Computed values

Within hybrid DFT (HSE06), the (100) facet of AgCd₂AlO₄ [I4̄2m] (thickness t = 12.6 Å) is found to have an average nearest-neighbor distance of 1.921 Å, a distance between the top and bottom atomic planes of the slab of 12.04 Å and a smallest interatomic separation of 1.728 Å.
The (100) facet of TiNi₃Al₄ [I4/mmm] (thickness t = 9.7 Å) was studied in HSEsol (remark: doubtful: it includes the strain energy of another functional's geometry), where its surface formation energy equals 2.0 J/m².
The (10-10) surface of Co3AuSn2 [P-3m1] (3.7 Å film) was studied in hybrid DFT (HSE06) (remark: doubtful), where its electronic DOS in a window of about ±0.2 eV centered on the Fermi energy equals 0.342 states/eV per atom.
Within N12, Ge_Ga (site 3 of 4) in CaNi₄Ga₈ [C2/m] (substitution level 1/16) (remark: doubtful: it includes the strain energy of another functional's geometry) is found to have a substitution energy of 0.4 eV.